Simulation summary

FeSeCl7 (space group No. 1) was studied in r2SCAN+U+rVV10, where its modulus of elasticity in shear equals 7.5 GPa, its Young's modulus equals 18.8 GPa, its Poisson's ratio equals 0.25, its mass per unit volume equals 2.66 g/cm^3, its K equals 12.7 GPa and its AU equals 0.14.